Computed values

m-HfO2 (001) slab in vacuum (P21/c, 6 cation layers), 2×1 supercell, non-passivated, 1 Nb_Hf and 1 N_O in each 53 Å² cell, dopants placed in the second cation layer | PBEsol on r²SCAN+rVV10 geometries (remark: the same calculation in r2SCAN+rVV10 missed its lab check) | E_seg relative to the middle of the film (negative means favorable): -0.086 eV per Nb